Computed values

Formula & System & Theory & Remark & Length of the new C-Si bond in the product (shorter of two) [Å] & Length of the new C-Si bond in the product (longer of two) [Å] \\
\hline
2×1 reconstruction of the clean Si(001) surface & reaction C2H4(g) → C2H4* (addition to dangling bonds; one C atom bonds to each site) at neighbouring atoms of two dimers in one row (bare Si and bare Si), 2.36 nm² cell & r²SCAN+rVV10 & a state with two lone dangling bonds may have a lower, spin-polarized form & 1.94 & 1.95 \\